Calculated properties

Ge3Si6C [Cm], -3% uniaxial strain along [001] by r2SCAN+rVV10 => energy relative to the unstrained cell 11.33 meV/atom, uniaxial stress, positive in tension -6.476 GPa
InHg2CuTe4 [Cm, no. 8] by HISS => mean electron mass 0.07 electron masses
Ga3Ir3Ti2HfMg3 [Imm2, no. 44] by MACE-MPA-0+D3(BJ) (machine-learned potential) => shear modulus (Hill average) 59.68 GPa, Young's modulus (Hill average) 161.8 GPa, highest zone-centre vibration of the computed cell 380.8 cm⁻¹, energy of mixing from MgTiIrGa and MgHfIrGa in the F-43m structure 0.151 meV/atom, Poisson's ratio (Hill average) 0.355, longitudinal speed of sound in a polycrystal 5.062 km/s
trinickel carbide [R-3c, no. 167], under uniaxial strain of +2% in the [11-20] direction by r²SCAN => lowest optical phonon at the zone centre (negative if imaginary) 128.4 cm⁻¹